DFT results

[r²SCAN] Hf4PtAl (I422): density of states at the Fermi level with spin-orbit coupling = 0.83 per eV per atom, atomization energy per atom with SOC = 6.03 eV atom⁻¹
[r²SCAN+rVV10] RbMgInBi2 (I-4m2): density of states at the Fermi level with spin-orbit coupling = 0.03 per eV per atom
[r²SCAN] orthorhombic YIrGa (#62): density of states at the Fermi level with spin-orbit coupling = 0.55 per eV per atom
[r²SCAN] monoclinic CrFe2SnC (#12): density of states at the Fermi level with spin-orbit coupling = 0.42 per eV per atom
[r²SCAN] tetragonal FePdPtAg (#99): density of states at the Fermi level with spin-orbit coupling = 0.47 per eV per atom
[r²SCAN] rhombohedral Ce2Ni3Os (#166): density of states at the Fermi level with spin-orbit coupling = 1.12 per eV per atom
[r²SCAN] Ag5Au6Bi (Immm): density of states at the Fermi level with spin-orbit coupling = 0.29 per eV per atom
[r²SCAN] tetragonal NdPdSb2 (#129): density of states at the Fermi level with spin-orbit coupling = 0.62 per eV per atom
[r²SCAN] hexagonal Hf3Zr3CoGa2 (#189): density of states at the Fermi level with spin-orbit coupling = 0.94 per eV per atom
[r²SCAN] orthorhombic SrAu10Ge2 (#69): density of states at the Fermi level with spin-orbit coupling = 0.34 per eV per atom
[r²SCAN] ThPuH5 (P4/mmm): density of states at the Fermi level with spin-orbit coupling = 0.57 per eV per atom
[r²SCAN] tetragonal HfFeGe (#129): density of states at the Fermi level with spin-orbit coupling = 0.48 per eV per atom